Calculated properties

[r2SCAN+rVV10] Tl3BiSe4 [I-43m]: V/N = 28 A^3/atom
[HSEsol] cubic K3TaS4 [I-43m, No. 217]: formation energy per atom = -1.3 eV per atom